r²SCAN+rVV10//rev-vdW-DF2 predicts that the reaction [Al(N(CH3)2)3]2(g) + Cu(P(CH3)3)Cp(g) → CuAl(s) + AlCp(g) + P(CH3)3(g) + 6 CH3NCH2(g) + 3 H2(g) (remark: this method missed its lab check, putting depositions too far uphill) has an electronic reaction energy of 11.81 eV, a reaction free energy with each gas at 1 bar (200 °C) of 3.99 eV, a reaction free energy with each gas at 1 bar (300 °C) of 2.61 eV and a reaction free energy with each gas at 1 bar (400 °C) of 1.24 eV.
RPBE//rev-vdW-DF2 gives the reaction 2 MoOCl4(g) + 14/3 SiH3Cl(g) → MoSi2(s) + MoO2Cl2(g) + 8/3 SiCl4(g) + 7 H2(g) (remark: this method missed its lab check, putting depositions too far uphill) an electronic reaction energy of -4.93 eV, a reaction free energy with each gas at 1 bar (200 °C) of -6.75 eV, a reaction free energy with each gas at 1 bar (300 °C) of -7.08 eV and a reaction free energy with each gas at 1 bar (400 °C) of -7.42 eV.
optB88-vdW//rev-vdW-DF2 gives the reaction Ni(dmap)2(g) + 2 SiH3CH3(g) → NiSi2(s) + CH3N(CH3)CH2C(CH3)O(g) + CH3NCH2(g) + HCHO(g) + C2H2(g) + 5 H2(g) + 2 CH3(g) (dmap: 1-dimethylamino-2-propoxide) (remark: this method missed its lab check, putting depositions too far uphill) an electronic reaction energy of 8.75 eV, a reaction free energy with each gas at 1 bar (200 °C) of 1.89 eV, a reaction free energy with each gas at 1 bar (300 °C) of 0.69 eV and a reaction free energy with each gas at 1 bar (400 °C) of -0.52 eV.
optB88-vdW//rev-vdW-DF2 predicts that the reaction Ir(acac)(CO)2(g) + 12 O3(g) → Ir(s) + 7 CO2(g) + 3/2 H2(g) + 12 O2(g) + 2 H2O(g) (acac: acetylacetonate) (remark: this method missed its lab check, putting depositions too far uphill) has an electronic reaction energy of -41.20 eV, a reaction free energy with each gas at 1 bar (200 °C) of -47.47 eV, a reaction free energy with each gas at 1 bar (300 °C) of -48.76 eV and a reaction free energy with each gas at 1 bar (400 °C) of -50.02 eV.
optB88-vdW//rev-vdW-DF2 predicts that the reaction 3 Mo(CO)6(g) + 4/3 SiH3Cl(g) → Mo3Si(s) + 1/3 SiCl4(g) + 18 CO(g) + 2 H2(g) (remark: this method missed its lab check, putting depositions too far uphill) has an electronic reaction energy of 13.96 eV, a reaction free energy with each gas at 1 bar (200 °C) of 2.27 eV, a reaction free energy with each gas at 1 bar (300 °C) of 0.05 eV and a reaction free energy with each gas at 1 bar (400 °C) of -2.14 eV.
RPBE//rev-vdW-DF2 predicts that the reaction Sc(acac)3(g) + 3 [AlCl3]2(g) + 6 H2(g) → Al3Sc(s) + 3 Al(acac)Cl2(g) + 12 HCl(g) (acac: acetylacetonate) (remark: this method missed its lab check, putting depositions too far uphill) has an electronic reaction energy of 12.00 eV, a reaction free energy with each gas at 1 bar (200 °C) of 8.38 eV, a reaction free energy with each gas at 1 bar (300 °C) of 7.64 eV and a reaction free energy with each gas at 1 bar (400 °C) of 6.92 eV.
rev-vdW-DF2 predicts that the reaction Ru(cod)(CO)3(g) + 19/2 O2(g) → Ru(s) + 11 CO2(g) + 6 H2(g) (cod: 1,5-cyclooctadiene) (remark: this method missed its lab check, putting depositions too far uphill) has an electronic reaction energy of -38.14 eV, a reaction free energy with each gas at 1 bar (200 °C) of -42.58 eV, a reaction free energy with each gas at 1 bar (300 °C) of -43.32 eV and a reaction free energy with each gas at 1 bar (400 °C) of -44.08 eV.
r²SCAN+rVV10//rev-vdW-DF2 gives the reaction TaCl5(g) + 5/3 (CH3)3CNH2(g) → TaN(s) + 5/3 CH3C(CH2)CH3(g) + 1/3 N2(g) + 5 HCl(g) (remark: this method missed its lab check, putting depositions too far uphill) an electronic reaction energy of 4.26 eV, a reaction free energy with each gas at 1 bar (200 °C) of 0.79 eV, a reaction free energy with each gas at 1 bar (300 °C) of 0.20 eV and a reaction free energy with each gas at 1 bar (400 °C) of -0.39 eV.